bare TiN(100), tricarbonyl(1,3-cyclohexadiene)ruthenium adsorbed on a full inhibitor layer of pyridine (bound by pyridine → C5H4N* + ½ H2; 4.5 per nm²), 1.78 nm² cell by transition-state theory on optB88-vdW//r2SCAN+rVV10 (remark: not checked against measurements; its electronic state is in doubt; with estimated vibrations) -> log10 of the molecular desorption rate constant in s⁻¹ at 150 °C 11.4, log10 of the molecular desorption rate constant in s⁻¹ at 250 °C 12.7